DFT results

We ran DFT-PBEsol on AgCu₂Au (space group No. 156) ((101̄0) plane strained biaxially by +1.2%) (remark: doubtful) and found that its total energy per atom referenced to zero strain is 1.880 meV atom⁻¹ and its mean in-plane normal stress in the tension-positive convention is 2.442 GPa.
We ran SevenNet-0 (machine-learned potential) on CrMoN₂ (space group No. 156) (applied [112̄0]–[0001] shear of +2.25%) and found that its total energy per atom referenced to zero strain is -4.413 meV atom⁻¹ and its τ_shear is 0.972 GPa.